Q: What does one-shot HSE06 on r2SCAN+rVV10 orbitals and geometries give for a slab model of the monoclinic Hf0.5Zr0.5O2 (100) surface (P21/c, free-standing, 6 cation layers) (Hf and Zr in alternate planes, with 1 H2O taken up on each face per 27 Å² cell) (remark: not checked against measurements; sensitive to the arrangement of H)?
A: The change in ionization potential relative to the bare film (from the bulk VBM, averaged over both surfaces) is -0.92 eV.